We ran SCAN on ordered Sn0.5Ge0.5Sb2Te4 (P2/m, no. 10) (remark: doubtful: it includes the strain energy of another functional's geometry) and found that its formation energy is -0.01 eV atom⁻¹.

We ran PBEsol on RbNaTiO3 (C2/c, no. 15) and found that its formation energy is -2.52 eV atom⁻¹.

We ran PBE on Sn3Pb3Ge6Si8 (Pm, no. 6) and found that its formation energy is 0.22 eV atom⁻¹.

When K5Sr2As3 (I4/mmm, no. 139) is calculated with PBEsol, the formation energy is -0.58 eV atom⁻¹.

We ran PBE on HfNbC2 (R-3m) and found that its formation energy is -0.84 eV atom⁻¹.

We ran SevenNet-l3i5+D3(BJ) (machine-learned potential) on ordered Ta0.5Nb0.5PO5 (P4mm, no. 99) and found that its formation energy is -2.51 eV atom⁻¹.

We ran PBE on Pb4SnS4Se (I4mm, no. 107) and found that its formation energy is -0.52 eV atom⁻¹.

When TaZrCN (P4/mmm, no. 123) is calculated with PBEsol, the formation energy is -1.25 eV atom⁻¹.